DFT results

With PBE+D3, we obtain for orthorhombic MgGeN₂ (biaxially strained by +3% in the (100) plane, cell otherwise fixed) a strain energy of 21.50 meV per atom and an average of the two in-plane principal stresses (tension taken as positive) of 8.899 GPa.